Simulation summary

At the DD-RSH-CAM with spin-orbit coupling level, Na4BaAs2 in R-3m shows a computed bandgap energy of 1.44 eV. According to DFT-HSE06, BiTe2Br4 in P-1 has a computed bandgap energy of 1.42 eV. At the DFT-r2SCAN level, potassium nitrite (KNO2) in Cm shows a high-frequency dielectric constant of 2.11. According to DFT-r2SCAN, Sc2Zr4NbIr3 in P4/mbm has a volumetric mass density of 9.04 g/cm^3, an E_compound − E_competing phases of 122 meV atom⁻¹, a cohesive energy of the solid of 6.47 eV per atom and a Fermi-level density of states of 0.75 per eV per atom.